With PBE+D3(BJ), we obtain for TaWS2Se2 (P3m1) a volume of 19.3 Å³/atom.